First-principles data

MgPt5 (Cmmm); EAM (force field); volume: 15.4 Å³ per atom
ordered In0.25Al0.75N (Pmm2); r2SCAN (remark: without LO-TO splitting); top optical phonon: 755 cm⁻¹
ordered AgTe0.5S0.5 (Cmc21); r2SCAN; density of states within about 0.2 eV of the Fermi level: 0.103 states/eV per atom; shear modulus (Hill average): 9.46 GPa; Young's modulus (Hill average): 26.42 GPa; Poisson's ratio (Hill average): 0.396; longitudinal speed of sound in a polycrystal: 2.963 km/s; transverse speed of sound in a polycrystal: 1.230 km/s
HfTi2GeO8 (Immm); LAK; calculated smallest direct gap: 2.436 eV
CsZnBiBr6 (P312); SOGGA; energy of formation: -1.14 eV per atom
NaLi2TaSSe3 (Cm); LDA (remark: doubtful); hole mass (harmonic mean over directions): 2.244 m_e
Ba2Hg (I4/mmm); r2SCAN+SOC (remark: doubtful: it includes the strain energy of another functional's geometry); energy of formation: -0.48 eV per atom
ZrSc7As4 (I-42m); HSE06; volume: 19.9 Å³ per atom